Calculated properties

compound  space group  system  method  result
(1 1 0) tetragonal Rh1 Ti3 Zn2 surface  P4mm  6.6 Å slab  r²SCAN  average nearest-neighbor distance 2.602 Å; slab thickness between the outermost nuclei 4.997 Å; shortest interatomic distance d_min 2.483 Å
LaYAuZn  P4mm  (110) surface, 5.1 Å film  r²SCAN  average nearest-neighbor distance 2.922 Å; slab thickness between the outermost nuclei 2.810 Å; shortest interatomic distance d_min 2.837 Å
(0 0 1) monoclinic Nb2 Ta9 surface  C2/m  10.9 Å slab  r²SCAN  average nearest-neighbor distance 2.713 Å; slab thickness between the outermost nuclei 9.839 Å; shortest interatomic distance d_min 2.566 Å
(11-20) rhombohedral Al1 Ga1 Se3 surface  R3c  6.4 Å slab  GGA-PBEsol  average nearest-neighbor distance 2.436 Å; slab thickness between the outermost nuclei 5.534 Å; shortest interatomic distance d_min 2.407 Å
(11-20) rhombohedral Au2 Ca1 Mg1 surface  R-3m  11.6 Å slab  r²SCAN  average nearest-neighbor distance 2.824 Å; slab thickness between the outermost nuclei 9.257 Å; shortest interatomic distance d_min 2.722 Å
Cd2SeTe  P4/nmm  (100) surface, 8.3 Å film  r²SCAN  average nearest-neighbor distance 2.644 Å; slab thickness between the outermost nuclei 8.233 Å; shortest interatomic distance d_min 2.579 Å
(0 1 0) orthorhombic Si1 Y3 surface  Pnma  13.6 Å slab  r²SCAN  average nearest-neighbor distance 2.921 Å; slab thickness between the outermost nuclei 12.49 Å; shortest interatomic distance d_min 2.862 Å
SrCu2As2  P4/nmm  (100) surface, 6.4 Å film  r²SCAN  average nearest-neighbor distance 2.594 Å; slab thickness between the outermost nuclei 4.603 Å; shortest interatomic distance d_min 2.416 Å
(10-10) rhombohedral In1 Sb1 Te2 surface  R-3m  5.1 Å slab  GGA-PBEsol  average nearest-neighbor distance 2.870 Å; slab thickness between the outermost nuclei 3.929 Å; shortest interatomic distance d_min 2.720 Å
V2AlC  -  (11-20) film, about 7 Å thick (on the ordered crystal's own axes), with Sn for the outermost Al  GGA-PBEsol  average nearest-neighbor distance 2.126 Å; distance between the outermost atomic planes 6.109 Å; nearest-neighbor distance between a substituted site and the rest of the film 2.719 Å
(10-11) trigonal Ag2 Au1 La6 surface  P-3m1  8.5 Å slab  GGA-PBEsol  average nearest-neighbor distance 3.011 Å; slab thickness between the outermost nuclei 6.814 Å; shortest interatomic distance d_min 2.885 Å
Hf2N2Se  P63/mmc  (11-20) surface, 7.2 Å film  HSE  average nearest-neighbor distance 2.196 Å; slab thickness between the outermost nuclei 7.559 Å; shortest interatomic distance d_min 2.037 Å
(1 0 0) tetragonal Cu3 In1 surface  I4/mmm  3.8 Å slab  r²SCAN  average nearest-neighbor distance 2.528 Å; slab thickness between the outermost nuclei 2.924 Å; shortest interatomic distance d_min 2.479 Å
Sc2HfB6  P6/mmm  (10-10) surface, 18.8 Å film  r²SCAN  average nearest-neighbor distance 2.015 Å; slab thickness between the outermost nuclei 17.50 Å; shortest interatomic distance d_min 1.641 Å
(0 1 0) triclinic F1 In1 O3 Se1 surface  P-1  12.4 Å slab  GGA-PBEsol  average nearest-neighbor distance 1.844 Å; slab thickness between the outermost nuclei 11.24 Å; shortest interatomic distance d_min 1.685 Å
(0 1 0) monoclinic As1 Ga4 N3 surface  Cm  8.4 Å slab  r²SCAN  average nearest-neighbor distance 1.970 Å; slab thickness between the outermost nuclei 8.257 Å; shortest interatomic distance d_min 1.842 Å
(0 1 0) orthorhombic P2 Ru3 Ti1 surface  Pmc21  6.8 Å slab  r²SCAN  average nearest-neighbor distance 2.319 Å; slab thickness between the outermost nuclei 5.139 Å; shortest interatomic distance d_min 2.213 Å
Au2 Ca2 Zn1  -  film, in (100) orientation,, about 11 Å thick, orientation given in the ordered crystal's axes, with barium in place of the outermost calcium  GGA-PBEsol  average nearest-neighbor distance 2.816 Å; distance between the outermost atomic planes 10.61 Å; nearest-neighbor distance between a substituted site and the rest of the film 3.193 Å
(11-20) trigonal Cs2 F6 Fe1 surface  P-3m1  6.1 Å slab  r²SCAN  average nearest-neighbor distance 2.069 Å; slab thickness between the outermost nuclei 5.005 Å; shortest interatomic distance d_min 1.756 Å
(1 1 0) TiNiGe half-Heusler surface  -  7.9 Å slab  r²SCAN  average nearest-neighbor distance 2.363 Å; slab thickness between the outermost nuclei 5.928 Å; shortest interatomic distance d_min 2.348 Å
PdNiGe2  P21/m  (010) surface, 7.0 Å film  r²SCAN  average nearest-neighbor distance 2.351 Å; slab thickness between the outermost nuclei 5.236 Å; shortest interatomic distance d_min 2.280 Å
hexagonal Ga1 Ni3 Te2  P63/mmc  freestanding sheet, thickness of 2 layers  r2SCAN+D3(BJ)  average nearest-neighbor distance 2.444 Å; distance between the outermost atomic planes 13.05 Å; average layer-to-layer distance 8.049 Å
Ga3Al2PAs4  Cm  (010) surface, 4.0 Å film  HSE  average nearest-neighbor distance 2.358 Å; slab thickness between the outermost nuclei 2.609 Å; shortest interatomic distance d_min 2.287 Å
(0 1 0) orthorhombic Ag2 Pd3 Sn1 surface  Cmmm  12.3 Å slab  r²SCAN  average nearest-neighbor distance 2.748 Å; slab thickness between the outermost nuclei 10.66 Å; shortest interatomic distance d_min 2.651 Å